HSE run on ordered Hf0.5Zr0.5O2 (space group Pc), nearest-neighbor V_O–N_O pair, alloy with ordered site occupancies, energetically preferred defect structure taken separately for each charge (remark: not checked against measurements) finished: relaxation volume (charge +1, Fermi level at the valence band top) = 1.4 Å³, relaxation volume (charge +1, Fermi level at the conduction band bottom) = 3.2 Å³, slope of the formation energy with tensile biaxial strain in the (001) plane (charge +1, Fermi level at the valence band top) = 33 meV/%, slope of the formation energy with tensile strain under uniaxial stress along [100] (charge +1, Fermi level at the valence band top) = 10 meV/%